Formula; Symmetry; System; Functional; Remark; Substitution energy [eV]
In6P3SbAs2; P31m, #157; sulfur-for-phosphorus substitution (SP), 1 in 9; DFT (PBEsol); doubtful; -0.3
Al2PbGeI2; -; silicon-for-germanium substitution (SiGe) in a sheet, 1 in 4; MACE-MPA-0 (machine-learned potential); -; 0.3
NbMoCo6; P-6m2, #187; platinum-for-cobalt substitution (PtCo) (site 2 of 2), 1 in 18; DFT (PBEsol); -; -0.3
ordered Ga0.75Al0.25Sb0.5As0.5; P-4m2, #115; beryllium-for-aluminum substitution (BeAl), 1 in 4; PBEsol+D3(BJ); doubtful: it includes the strain energy of another functional's geometry; 0.6
delta′-NbN; P63/mmc; Cl substituting for N, 1 in 18; DFT (LDA); doubtful: it includes the strain energy of another functional's geometry; 5.9
Ga4P2AsSb; R3m; Si substituting for As, 1 in 4; DFT (PBEsol); doubtful; 0.8
zinc-blende BP; F-43m, #216; sulfur-for-phosphorus substitution (SP), 1 in 27; DFT (r2SCAN); doubtful; 1.9
LaBi2FeO6; R3; Ge substituting for Bi (6-fold site), 1 in 6; DFT (r2SCAN); doubtful: it includes the strain energy of another functional's geometry; 0.5
ordered Ge0.4Si0.6; C2/m, #12; phosphorus-for-silicon substitution (PSi) (site 2 of 3), 1 in 18; MACE-MPA-0 (machine-learned potential); -; -0.1
2H-AlN; -; arsenic-for-nitrogen substitution (AsN), 1 in 18; TPSS; doubtful: it includes the strain energy of another functional's geometry; 5.3
In3Al2As4Sb; P1; Ge substituting for In (site 1 of 3), 1 in 9; DFT (PBEsol); doubtful; 1.0
willemite-II Si3N4; -; carbon-for-nitrogen substitution (CN), 1 in 16; rSCAN; doubtful: it includes the strain energy of another functional's geometry; 3.2